r²SCAN predicts that Sc3HfN4 in No. 65 has a ΔH_f of -2.18 eV per atom.